[PBEsol on r2SCAN geometries] ZrB₂ (zirconium diboride) (space group P6/mmm, no. 191), Zn replacing Zr (Zn_{Zr}), chemical potentials bounded by the elemental phases or spontaneous vacancy formation, competing compounds not considered (remark: not checked against measurements; may not be converged with the cell's size): Zn impurity formation energy in the Zr-rich limit, referenced to bulk Zn = 4.76 eV, Zn impurity formation energy in the B-rich limit, referenced to bulk Zn = 1.52 eV
[r2SCAN] Ti2N (space group P42/mnm), Sb on N's site (remark: not checked against measurements): defect formation energy of dissolved Sb, chemical potentials set by bulk Sb and N₂ = 9.04 eV
[r2SCAN] WC (tungsten carbide) (space group P6̄m2, no. 187), F interstitial (Fᵢ), lowest-energy site, F coordinated by 3 W and 6 C, F from HF with H₂ as by-product (remark: not checked against measurements): solution energy without ZPE correction = 5.12 eV, zero-point-corrected energy of solution ΔE_sol = 5.13 eV
[optB86b-vdW on r2SCAN geometries] ScAl (space group Pm3̄m, no. 221), Cr replacing Al (Cr_{Al}) (remark: not checked against measurements): heat of solution of chromium (references: bulk Cr and bulk Al) = 1.21 eV
[r2SCAN+rVV10 on rescaled r2SCAN geometries] NbC (niobium monocarbide) (space group Fm3̄m, no. 225), N bound to the C vacancy, N coordination: 6 Nb, incl. E_f(V_C) vs. elemental C, N source: NH₃, H₂ released (remark: not checked against measurements; the defect's cell may have distorted, which slightly raises its energy): solution energy without ZPE correction = -0.13 eV, ZPE-corrected solution energy (ZPE from r2SCAN) = -0.58 eV
[optB86b-vdW on r2SCAN geometries] HfC (hafnium carbide) (space group Fm3̄m, no. 225), Mn replacing Hf (Mn_{Hf}) (remark: not checked against measurements): heat of solution of manganese (references: bulk Mn and bulk Hf) = 3.75 eV
[RPBE on r2SCAN geometries] TaB₂ (tantalum diboride) (space group P6/mmm, no. 191), Nb interstitial (Nbᵢ) (remark: not checked against measurements; it pushes an atom of Ta off its site): solution energy of Nb relative to bulk Nb = 10.49 eV
[RPBE on r2SCAN geometries] interstitial Sn in amorphous ZrB₂, largest interstitial voids as initial sites, relaxed, arithmetic mean over sites (remark: not checked against measurements; a learned potential made the glass): solution energy referenced to bulk Sn = 1.95 eV
[PBEsol on r2SCAN geometries] PtAl₂ (platinum dialuminide) (space group Fm3̄m, no. 225), Li replacing Pt (Li_{Pt}), chemical potentials bounded by the elemental phases or spontaneous vacancy formation, competing compounds not considered (remark: not checked against measurements): Li impurity formation energy in the Pt-rich limit, referenced to bulk Li = 3.40 eV, Li impurity formation energy in the Al-rich limit, referenced to bulk Li = 0.80 eV
[r2SCAN] single Mo atom inserted into an amorphous SiCN:H network with 21 at.% H, total cell charge 0, mean over cells of the lowest-energy site (remark: not checked against measurements; the glass is a bond-switching model; the guest binds to a flaw of the glass in some cells; the glass settled further in some cells): solution energy referenced to bulk Mo = 0.29 eV, solution energy relative to a free molybdenum atom = -5.33 eV
[r2SCAN] Ta₅N₆ (space group P6₃/mcm, no. 193), O bound to the N vacancy, O neighboring 5 Ta and 1 N, vacancy creation included, reference states: O₂(g) for added O, elemental nitrogen for removed N (remark: not checked against measurements; the real crystal is probably full of vacancies, unlike this ideal one): solution energy without ZPE correction = -1.27 eV, zero-point-corrected energy of solution ΔE_sol = -1.24 eV
[r2SCAN] V2AlC (space group P63/mmc), Pd on C's site (remark: not checked against measurements): Pd impurity formation energy, referenced to bulk Pd and diamond = 6.00 eV
[HSE06 on r2SCAN geometries] an extra Ni atom in amorphous Al2SiO5, charge -1, Fermi level at mid-gap, mean over cells' lowest sites (remark: not checked against measurements; a learned potential made the glass): solution energy relative to a free nickel atom = 0.03 eV
[r2SCAN] Ta₂AlC (space group P6₃/mmc, no. 194), N interstitial (Nᵢ), ground-state configuration, N adjacent to 3 Al and 2 Ta, N₂ gas as the N reservoir (remark: not checked against measurements): solution energy without ZPE correction = -1.60 eV, zero-point-corrected energy of solution ΔE_sol = -1.57 eV
[PBEsol on rescaled r2SCAN geometries] TiC (titanium carbide) (space group Fm3̄m, no. 225), S bound to the Ti vacancy, S in a Ti vacancy surrounded by 5 Ti and 6 C, C host atoms displaced from ideal sites, vacancy creation included, S supplied from S₂ gas, removed Ti to pure Ti (remark: not checked against measurements): solution energy without ZPE correction = 4.39 eV, ZPE-corrected solution energy (ZPE from r2SCAN) = 4.45 eV
[rev-vdW-DF2 on r2SCAN+rVV10 geometries] GeS₂ with an amorphous structure, one Kr atom, lowest-energy site in one cell, centered 3.19 Å from the nearest atom of the pristine glass, shortest contact Kr–Ge 3.41 Å (remark: not checked against measurements; a learned potential made the glass): insertion energy (from the gas phase, negative when bound) = -0.15 eV
[PBEsol on r2SCAN geometries] interstitial Li in amorphous Hf₄₁Si₁₁N₄₈, largest interstitial voids as initial sites, relaxed, arithmetic mean over sites (remark: not checked against measurements; a learned potential made the glass): solution energy referenced to bulk Li = -0.62 eV
[PBEsol on rescaled r2SCAN geometries] TiB₂ (titanium diboride) (space group P6/mmm, no. 191), C interstitial (Cᵢ), minimum-energy position, for CH₄ decomposing to dissolved C and free H₂ (remark: not checked against measurements): solution energy without ZPE correction = 7.30 eV, ZPE-corrected solution energy (ZPE from r2SCAN) = 6.76 eV
[RPBE on r2SCAN geometries] Ti2AlC (space group P63/mmc), K on Ti's site (remark: not checked against measurements): heat of solution of potassium (references: bulk K and bulk Ti) = 6.28 eV
[RPBE on r2SCAN geometries] ZrSi₂ (zirconium disilicide) (space group Cmcm, no. 63), Mo interstitial (Moᵢ) (remark: not checked against measurements): solution energy of Mo relative to bulk Mo = 1.34 eV
[r2SCAN] HfB₂ (hafnium diboride) (space group P6/mmm, no. 191), C bound to the B vacancy, 3-fold B-coordinated C, relative to the defect-free host, chemical potentials of diamond and pure B (remark: not checked against measurements): solution energy without ZPE correction = 2.07 eV
[PBEsol on r2SCAN geometries] TiSi2 (space group Fddd), Ca on Ti's site (remark: not checked against measurements): heat of solution of calcium (references: bulk Ca and bulk Ti) = 3.57 eV
[HSE06 on r2SCAN geometries] interstitial Co in amorphous Al₃O₃N, total cell charge 0, mean over cells of the lowest-energy site (remark: not checked against measurements; a learned potential made the glass): solution energy relative to a free cobalt atom = -1.00 eV
[optB86b-vdW on r2SCAN geometries] TaN (tantalum nitride) (space group P6̄m2, no. 187), Rh replacing Ta (Rh_{Ta}) (remark: not checked against measurements): heat of solution of rhodium (references: bulk Rh and bulk Ta) = 3.62 eV
[r2SCAN+rVV10 on rescaled r2SCAN geometries] Mo₃Si (trimolybdenum silicide) (space group Pm3̄n, no. 223), P bound to the Si vacancy, phosphorus absorbed from gaseous P2 at a site bordered by 12 Mo, counting the cost of creating the vacancy by moving one Si to its elemental phase (remark: not checked against measurements): solution energy without ZPE correction = -0.55 eV, ZPE-corrected solution energy (ZPE from r2SCAN) = -0.53 eV
[optB86b-vdW on r2SCAN geometries] NbAl₃ (niobium trialuminide) (space group I4/mmm, no. 139), Rh replacing Al (Rh_{Al}), most stable of the symmetry-inequivalent sites (remark: not checked against measurements): heat of solution of rhodium (references: bulk Rh and bulk Al) = 0.03 eV
[DD-PBE0 on r2SCAN geometries] extra Ni atom in borosilicate glass with four B to 15 Si, charge state q = +1, electron chemical potential at midgap, average over the cells' most stable sites (remark: not checked against measurements; the glass is a bond-switching model): solution energy relative to a free nickel atom = -2.01 eV
[PBEsol on r2SCAN geometries] MoC (molybdenum monocarbide) (space group P6̄m2, no. 187), In replacing Mo (In_{Mo}) (remark: not checked against measurements): heat of solution of indium (references: bulk In and bulk Mo) = 5.23 eV
[PBEsol on r2SCAN geometries] single Au atom inserted into an amorphous SiCN:H network with 39 at.% H, charge state q = -1, electron chemical potential at midgap, average over the cells' most stable sites (remark: not checked against measurements; the glass is a bond-switching model): solution energy referenced to bulk Au = 1.22 eV, solution energy relative to a free gold atom = -2.51 eV
[RPBE on r2SCAN geometries] Ta₄N₅ (space group I4/m, no. 87), Be replacing Ta (Be_{Ta}) (remark: not checked against measurements): heat of solution of beryllium (references: bulk Be and bulk Ta) = 1.18 eV
[PBEsol on r2SCAN geometries] TiSi (titanium monosilicide) (space group Pnma, no. 62), Pt replacing Si (Pt_{Si}), chemical potentials bounded by the elemental phases or spontaneous vacancy formation, competing compounds not considered (remark: not checked against measurements): Pt impurity formation energy in the Ti-rich limit, referenced to bulk Pt = -1.04 eV, Pt impurity formation energy in the Si-rich limit, referenced to bulk Pt = 0.67 eV
[RPBE on r2SCAN geometries] WN (tungsten mononitride) (space group Pm3̄m, no. 221), Ir interstitial (Irᵢ) (remark: not checked against measurements; it pushes an atom of W off its site): solution energy of Ir relative to bulk Ir = 3.04 eV